Within HSE06 ΔSCF on r2SCAN geometries, a Ga atom (neighbours O at 1.87, 1.88, 1.89 and 2.05 Å; H at 1.74 Å; nearest metal In at 3.02 Å; 1.74 Å from the defect) at an O vacancy holding two H (charge 0; as two H on metals; the missing O was bonded to 1 In and 2 Ga; nearest metals Ga at 2.0 Å, In at 2.0 Å, Ga at 2.4 Å, Ga at 3.0 Å and Ga at 3.2 Å) in amorphous oxide of In and Ga in the atomic ratio 1:5 (remark: not checked against measurements; a learned potential made the glass) is found to have a core-level Ga 2p binding-energy shift (relative to its element's mean in the defect-free film) of -0.17 eV.